H/W(100) (bcc) with one H adatom per cell (slab cell with in-plane area A = 161 Å^2) was studied in DFT (r2SCAN) (remark: the bare face reconstructs in this cell), where its mean W-H bond length between added atoms and substrate equals 1.91 Å.